NiFe8Pt3 in P2/m
functional: HSE06
calculated band gap: 0.0 eV

CaPdAl6 in P4/mmm
functional: PBEsol
energy of formation: -0.4 eV per atom

Mn3Si2 in R-3m
functional: PBEsol
energy of formation: -0.3 eV per atom

Li1 Mg1 P1 in P4/nmm
functional: HSE12
volume: 16 Å³ per atom